Within LDA, ZnPbAs$_{2}$ in #160 (on the lattice of ZnSnAs2) is found to have a density of states within about 0.2 eV of the Fermi energy of 0.131 states/eV per atom. Within GGA-PBEsol, Pd$_{5}$In$_{7}$ in #107 is found to have a calculated electronic band gap of 0.0 eV. Mo$_{4}$N$_{3}$ in #65 was studied in r2SCAN+D3(BJ), where its volume equals 11 Å^3/atom. CdMgSSe in Pm was studied in GGA-PBEsol, where its conduction-band effective mass equals 0.17 m₀. Within r²SCAN, NbRu$_{2}$ in #71 (remark: without LO-TO splitting) is found to have a highest-frequency Γ mode without LO–TO splitting of 196 cm^-1. RbHS in R3m (on the lattice of CsHS) was studied in GGA-PBEsol, where its calculated lowest direct bandgap equals 2.768 eV. Li$_{4}$CuNF$_{2}$ in #71 was studied in r²SCAN, where its volume equals 12 Å^3/atom. Within r²SCAN, V$_{2}$Al in #139 is found to have a C13 of 103.4 GPa, a C33 of 249.3 GPa, a C44 of 124.6 GPa, a Poisson's ratio (Hill) of 0.248, a longitudinal sound velocity v$_{l}$ (polycrystalline) of 7.572 km s⁻¹ and a polycrystalline shear wave velocity of 4.381 km s⁻¹. Ca$_{4}$Zn$_{2}$Ni$_{3}$Ru in #8 was studied in GGA-PBEsol, where its longitudinal sound velocity v$_{l}$ (polycrystalline) equals 4.733 km s⁻¹, its polycrystalline shear wave velocity equals 2.495 km s⁻¹ and its Debye temperature from elastic constants equals 312.7 K. Mg$_{2}$CdO$_{3}$ in #15 (on the lattice of Mg2ZnO3) was studied in HSE, where its calculated electronic band gap equals 3.7 eV. TaTiSi in #139 was studied in GGA-PBEsol (remark: doubtful: it relaxed to a cell whose proportions differ from the given one's by over 8%), where its volume equals 15 Å^3/atom. Hg3SSe2 in P3m1 was studied in r²SCAN, where its enthalpy of formation equals -0.2 eV atom⁻¹. GaClBr$_{2}$ in #1 (on the lattice of InClBr2) was studied in HSE06+D3(BJ), where its calculated electronic band gap equals 3.6 eV. Within GGA-PBEsol, ordered Rb$_{0.5}$Cs$_{0.25}$K$_{0.25}$AgSe in #12 is found to have an enthalpy of formation of -0.7 eV atom⁻¹. Within HSE, ZrIrGe in #187 (remark: without LO-TO splitting) is found to have a highest-frequency Γ mode without LO–TO splitting of 243 cm^-1. Within GGA-PBEsol, Sr$_{3}$In$_{4}$O$_{9}$ in #146 (remark: doubtful) is found to have a harmonic mean of the directional hole effective masses of 2.064 m₀.